Simulation summary

Compound	Space group	Case	Method	Theoretical energy band gap [eV]	lab value
BaCaSi	Pnma	-	HSE06	0.66	-
RbKPdI$_{6}$	F$\bar{4}$3m	-	HSEsol	0.46	-
LiYBr$_{2}$	P6$_{3}$/mmc	-	r2SCAN	0.16	-
antifluorite Rb$_{2}$O	-	-	HSE06	2.78	-
BeGa$_{2}$SnAs$_{4}$	I$\bar{4}$	-	r2SCAN	0.94	-
Si$_{2}$B$_{11}$O$_{10}$S$_{7}$	P$\bar{3}$	-	r²SCAN+rVV10	3.26	-
Ca3PCl3	Pm-3m	-	HSE06	2.75	-
TlPO$_{3}$	Pnma	-	HSE06	5.21	-
K$_{2}$Mg$_{2}$(CO$_{3}$)$_{3}$	R32	-	r²SCAN+rVV10	5.11	-
WFeAl$_{4}$	F222	-	r2SCAN	0.00	-
Mn$_{4}$O$_{3}$(OH)$_{3}$Br$_{2}$	R3m	-	PBE	1.00	-
CsRbO	Pnma	-	HSE06	2.44	-
CdPo	F-43m	-	r2SCAN	0.00	-
FeSb$_{2}$	Pnnm	-	r²SCAN+rVV10	0.00	band gap = 0.05 eV
CsRbKTe$_{3}$	Amm2	-	HSE06	1.18	-
Sc$_{2}$S$_{3}$	Fddd	nonmagnetic calculation	r2SCAN	1.38	Sc2S3 (Fddd): band gap = 2.78 eV